Calculated properties

| Formula | Symmetry | Case | Functional | Remark | Result |
|---|---|---|---|---|---|
| strontium tin oxide (SrSnO$_3$) | Imma | (001)-plane biaxial strain: -1.5% | MACE-MPA-0+D3(BJ) (machine-learned potential) | - | energy relative to the unstrained cell 5.078 meV/atom; mean in-plane stress, positive in tension -4.128 GPa |
| tin(IV) nitride (Sn$_3$N$_4$) | P31c | +2.4% strain along [1$\bar{1}$00], no Poisson relaxation | DFT (PBEsol) | - | energy relative to the unstrained cell 5.475 meV/atom; uniaxial stress, positive in tension 4.303 GPa |
| Cd$_3$ZnS$_3$Se | Pm | +2.25% uniaxial strain parallel to [010] | Stillinger-Weber (force field) | - | energy relative to the unstrained cell 3.831 meV/atom; uniaxial stress, positive in tension 2.211 GPa |
| Hf$_3$Ta$_2$NbC$_6$ | C2/m | (001)-plane biaxial strain: -2% | PET-MAD-S 1.6 (machine-learned potential) | - | energy relative to the unstrained cell 13.57 meV/atom; mean in-plane stress, positive in tension -9.527 GPa |
| InGaAl2As2Sb2 | Pm | -2.4% biaxial strain in the (001) plane | SevenNet-l3i5 (machine-learned potential) | - | energy relative to the unstrained cell 9.161 meV/atom; mean in-plane stress, positive in tension -2.215 GPa |
| Ge$_3$Si | P3m1 | -1.2% uniaxial strain parallel to [1$\bar{1}$00] | DFT (PBEsol) | - | energy relative to the unstrained cell 1.304 meV/atom; uniaxial stress, positive in tension -1.645 GPa |
| GaAl4P2Sb3 | R3m | -2.25% biaxial strain in the (10-10) plane, other dimensions held | DFT (PBEsol) | - | energy relative to the unstrained cell 13.11 meV/atom; mean in-plane stress, positive in tension -3.748 GPa |
| Co$_2$Al$_5$ | P6$_3$/mmc | (0001)-plane biaxial strain: +0.8% | PET-MAD-S 1.6 (machine-learned potential) | - | energy relative to the unstrained cell 1.353 meV/atom; mean in-plane stress, positive in tension 1.985 GPa |
| CuRh2Se4 | Fd-3m | -0.5% biaxial strain in the (110) plane | CHGNet 0.3.0 (machine-learned potential) | - | energy relative to the unstrained cell 0.130 meV/atom; mean in-plane stress, positive in tension -0.213 GPa |
| PdAgCu$_2$ | P4/mmm | +1.5% biaxial (001) strain at constant perpendicular cell length | SevenNet-0 (machine-learned potential) | - | energy relative to the unstrained cell 5.251 meV/atom; mean in-plane stress, positive in tension 3.764 GPa |
| K2TaNbO6 | P4mm | +1.6% biaxial strain in the (001) plane, other dimensions held | DFT (PBE) | - | energy relative to the unstrained cell 8.530 meV/atom; mean in-plane stress, positive in tension 6.568 GPa |
| 1T-hafnium disulphide | - | (0001)-plane biaxial strain: -1.5% | PET-OMAD-S+D3(BJ) (machine-learned potential) | - | energy relative to the unstrained cell 4.753 meV/atom; mean in-plane stress, positive in tension -2.571 GPa |
| BaCaMg$_4$As$_4$ | P2/m | (001)-plane biaxial strain: -0.8% | PET-OMAD-S (machine-learned potential) | - | energy relative to the unstrained cell 0.952 meV/atom; mean in-plane stress, positive in tension -0.780 GPa |
| CsTlAs$_2$F$_{12}$ | P$\bar{1}$ | (001)-plane biaxial strain: -1.2% | DFT (PBE) | - | energy relative to the unstrained cell 0.758 meV/atom; mean in-plane stress, positive in tension -0.241 GPa |
| rock-salt zinc(II) oxide | - | +2% uniaxial strain parallel to [110] | PBEsol+D3 | - | energy relative to the unstrained cell 2.662 meV/atom; uniaxial stress, positive in tension 4.194 GPa |
| Cu$_2$GaInSe$_4$ | I$\bar{4}$ | (001)-plane biaxial strain: +1.2% | PET-OMat-S (machine-learned potential) | - | energy relative to the unstrained cell 1.295 meV/atom; mean in-plane stress, positive in tension 0.725 GPa |
| Zr$_6$CoAl$_2$ | P$\bar{6}$2m | +3% uniaxial strain parallel to [11$\bar{2}$0] | EAM (force field) | doubtful: it relaxed to a cell whose proportions differ from the given one's by over 8% | energy relative to the unstrained cell 3.795 meV/atom; uniaxial stress, positive in tension 1.869 GPa |
| Ru$_7$Rh | Amm2 | +1.2% shear, axes [001] and [100] | CHGNet 0.3.0 (machine-learned potential) | - | energy relative to the unstrained cell 0.429 meV/atom; shear stress 0.835 GPa |
| ZrNb5 | P2/m | +1.5% uniaxial strain along [010], other dimensions held | MACE-MPA-0 (machine-learned potential) | - | energy relative to the unstrained cell 2.113 meV/atom; uniaxial stress, positive in tension 2.332 GPa |
| tetragonal platinum monosulfide | - | (001)-plane biaxial strain: -0.75% | DFT (r2SCAN) | - | energy relative to the unstrained cell 1.138 meV/atom; mean in-plane stress, positive in tension -1.307 GPa |
| zinc silicon nitride (ZnSiN$_2$) | P3m1 | -0.8% uniaxial strain parallel to [1$\bar{1}$00] | PET-OMAD-S (machine-learned potential) | - | energy relative to the unstrained cell 0.610 meV/atom; uniaxial stress, positive in tension -2.174 GPa |
| Sr$_2$HgB$_2$O$_6$ | R$\bar{3}$m | (0001)-plane biaxial strain: -2% | PET-OMAD-S+D3(BJ) (machine-learned potential) | - | energy relative to the unstrained cell 8.542 meV/atom; mean in-plane stress, positive in tension -5.626 GPa |
| Cd$_4$ZnTe$_5$ | Imm2 | (001)-plane biaxial strain: -3% | vdW-DF-C09 | - | energy relative to the unstrained cell 7.837 meV/atom; mean in-plane stress, positive in tension -1.282 GPa |
| Ta5NbC2N4 | Cm | +1.5% uniaxial strain along [001] | PET-OMat-S (machine-learned potential) | - | energy relative to the unstrained cell 3.127 meV/atom; uniaxial stress, positive in tension 5.709 GPa |
| Mg$_2$SnSiAs$_4$ | I$\bar{4}$ | (110)-plane biaxial strain: -3% | DFT (PBE) | doubtful: it includes the strain energy of another functional's geometry | energy relative to the unstrained cell 28.16 meV/atom |
| BiInSb4Te9 | - | sheet, -1.6% biaxial strain in its plane | DFT (PBEsol) | - | energy relative to the unstrained cell 3.900 meV/atom; mean in-plane stress, positive in tension -1.273 N/m |
| BaSrO$_2$ | R$\bar{3}$m | (11$\bar{2}$0)-plane biaxial strain: -3.6% | rigid-ion Morse (force field) | - | energy relative to the unstrained cell 19.36 meV/atom; mean in-plane stress, positive in tension -4.838 GPa |
| SnGe$_3$Te$_4$ | Cm | +2.4% biaxial (001) strain at constant perpendicular cell length | MACE-MPA-0 (machine-learned potential) | - | energy relative to the unstrained cell 6.501 meV/atom; mean in-plane stress, positive in tension 1.397 GPa |
| ScBiSb$_2$Te$_6$ | - | sheet, isotropic in-plane strain of +1.5% | DFT (PBEsol) | - | energy relative to the unstrained cell 3.009 meV/atom; mean in-plane stress, positive in tension 1.005 N/m |
| CoNi$_5$Al$_6$ | P2/m | (001)-plane biaxial strain: -1.6% | MACE-MPA-0 (machine-learned potential) | - | energy relative to the unstrained cell 4.665 meV/atom; mean in-plane stress, positive in tension -3.824 GPa |
| SnSeN$_2$S | I$\bar{4}$m2 | +2% strain along [110], no Poisson relaxation | PET-MAD-S 1.6 (machine-learned potential) | - | energy relative to the unstrained cell 3.320 meV/atom; uniaxial stress, positive in tension 3.515 GPa |
| WS2 | P63/mmc | +2.4% biaxial strain in the (0001) plane | PBE+D3(BJ) | - | energy relative to the unstrained cell 17.73 meV/atom; mean in-plane stress, positive in tension 6.665 GPa |